First-principles data

BCl3 adsorbed on 4H-SiC(0001), with one OH on each top Si atom, coverage 1.02 per nm², intact
functional: rev-vdW-DF2//r2SCAN+rVV10
remark: not checked against measurements; an idealized termination
electronic adsorption energy ΔE_ads, exothermic negative: -0.31 eV

Hf(NMe2)4 adsorbed on amorphous Si3N4 with 4.3 NH2 and 4.3 NH per nm², not dissociated, surface concentration 0.86E14 cm-2
functional: rev-vdW-DF2//r2SCAN+rVV10
remark: not checked against measurements; one small patch, and a learned potential made the glass; the surface is metastable, as it has a lower form; a bond of the surface opens
electronic adsorption energy ΔE_ads, exothermic negative: -1.43 eV

COS adsorbed on the hydrogen-terminated Si0.5Ge0.5(100) surface with a (2×1) dimer reconstruction and a single H on each dimer atom, not dissociated, surface concentration 0.82E14 cm-2
functional: RPBE-D3//r2SCAN+rVV10
remark: not checked against measurements; one random arrangement of the alloy
electronic adsorption energy ΔE_ads, exothermic negative: -0.21 eV

BMe3 adsorbed on a free monolayer of MoS2, not dissociated, surface concentration 0.72E14 cm-2
functional: r2SCAN+rVV10
remark: not checked against measurements
electronic adsorption energy ΔE_ads, exothermic negative: -0.36 eV

CH4 on Ge(100)-(2×1) with each dimer atom capped by a single Cl, not dissociated, surface concentration 0.78E14 cm-2
functional: RPBE-D3//r2SCAN+rVV10
remark: not checked against measurements
electronic adsorption energy ΔE_ads, exothermic negative: -0.11 eV

acetylacetone (enol) adsorbed on bare monoclinic HfO2(-111), not dissociated, surface concentration 0.76E14 cm-2
functional: RPBE-D3//r2SCAN+rVV10
remark: at best metastable, as a reacted form is lower in r2SCAN+rVV10
electronic adsorption energy ΔE_ads, exothermic negative: -1.23 eV

H2S adsorbed on GaN(10-10) carrying a single NH2 on every top-layer Ga and a single H on every top-layer N, not dissociated, surface concentration 1.01E14 cm-2
functional: r2SCAN+rVV10
remark: not checked against measurements
electronic adsorption energy ΔE_ads, exothermic negative: -0.41 eV

H2O adsorbed on fluorinated bixbyite In2O3(111), with 3.4 bridging F per nm², coverage 0.56 per nm², intact
functional: ωB97M-V//r2SCAN+rVV10
remark: not checked against measurements
electronic adsorption energy ΔE_ads, exothermic negative: -1.16 eV